First-principles data

Task: estimate the r2SCAN meta-GGA result for Nb6CoGa2 (space group P-62m).
Answer: Nb–Co nearest-neighbor distance 2.47 angstrom and Nb–Ga nearest-neighbor distance 2.72 angstrom

Task: estimate the r2SCAN meta-GGA result for the lanthanum palladium platinum silicide La3Pd4Pt2Si6 (space group P4mm, tetragonal).
Answer: ωp 4.30 eV, Fermi velocity vF (rms) 5.13 ×10⁵ m/s, interconnect figure of merit ρλ 14.5 ×10⁻¹⁶ Ω m², ħω_p,min 2.21 eV, maximum plasma frequency 5.04 eV and ρ0λ along the best axis 10.9 ×10⁻¹⁶ Ω m²